Relaxed structures from a DFT study of a free-standing 0.68 nm thick (11-20) film of Ru (P63/mmc); 5 atomic layers, with 5 Cl atoms/nm² adsorbed in an ordered layer on the top face

They can include metastable forms, forms that only their symmetry keeps from distorting, and reference structures, such as a clean host or a free molecule. Many lattices were held, and may come from another functional.

A film (1 Cl and 10 Ru atoms), relaxed in PBEsol:
11
Lattice="4.2646 0 0 0 4.6915 0 0 0 20.4" pbc="T T F"
Ru 3.206 0.692 7.606
Ru 1.072 3.99 7.621
Ru 1.073 1.647 8.847
Ru 3.203 3.061 8.843
Ru 3.202 0.759 10.156
Ru 1.071 3.938 10.197
Ru 1.069 1.61 11.522
Ru 3.199 3.072 11.539
Ru 3.205 0.699 12.693
Ru 1.056 3.994 12.877
Cl 1.085 3.152 14.921

A film (1 Cl and 10 Ru atoms), relaxed in PBEsol:
11
Lattice="4.2646 0 0 0 4.6915 0 0 0 20.4" pbc="T T F"
Ru 3.297 0.648 7.637
Ru 1.161 3.897 7.637
Ru 1.166 1.545 8.872
Ru 3.294 3.001 8.871
Ru 3.312 0.695 10.196
Ru 1.151 3.853 10.195
Ru 1.201 1.499 11.562
Ru 3.261 3.05 11.561
Ru 3.299 0.807 12.847
Ru 1.163 3.741 12.846
Cl 0.139 4.658 14.739

A film (1 Cl and 10 Ru atoms, net moment 0.3 μB), relaxed in r2SCAN:
11
Lattice="4.2646 0 0 0 4.6915 0 0 0 20.4" pbc="T T F"
Ru 3.234 0.835 7.556
Ru 1.147 4.035 7.556
Ru 1.116 1.701 8.811
Ru 3.265 3.169 8.811
Ru 3.27 0.859 10.16
Ru 1.112 4.01 10.16
Ru 1.14 1.677 11.519
Ru 3.241 3.193 11.519
Ru 3.22 0.916 12.814
Ru 1.161 3.954 12.814
Cl 0.058 0.089 14.778

A film (1 Cl and 10 Ru atoms), relaxed in PBEsol:
11
Lattice="4.2646 0 0 0 4.6915 0 0 0 20.4" pbc="T T F"
Ru 3.272 0.686 7.593
Ru 1.132 3.937 7.593
Ru 1.135 1.592 8.825
Ru 3.27 3.031 8.825
Ru 3.279 0.732 10.161
Ru 1.125 3.891 10.161
Ru 1.144 1.559 11.475
Ru 3.26 3.063 11.475
Ru 3.209 0.733 12.774
Ru 1.195 3.89 12.774
Cl 0.07 2.311 14.218

A film (1 Cl and 10 Ru atoms), relaxed in r2SCAN:
11
Lattice="4.2646 0 0 0 4.6915 0 0 0 20.4" pbc="T T F"
Ru 3.273 0.681 7.553
Ru 1.131 3.941 7.553
Ru 1.134 1.595 8.8
Ru 3.27 3.028 8.8
Ru 3.278 0.73 10.153
Ru 1.126 3.893 10.153
Ru 1.143 1.561 11.475
Ru 3.261 3.062 11.475
Ru 3.203 0.733 12.797
Ru 1.201 3.889 12.797
Cl 0.07 2.311 14.318

A film (1 Cl and 10 Ru atoms, net moment 1.8 μB), relaxed in r2SCAN:
11
Lattice="4.2646 0 0 0 4.6915 0 0 0 20.4" pbc="T T F"
Ru 3.262 0.721 7.548
Ru 1.142 3.902 7.548
Ru 1.135 1.569 8.796
Ru 3.269 3.054 8.796
Ru 3.279 0.737 10.152
Ru 1.126 3.886 10.152
Ru 1.146 1.559 11.472
Ru 3.258 3.063 11.472
Ru 3.228 0.748 12.801
Ru 1.176 3.875 12.801
Cl 0.07 2.311 14.337
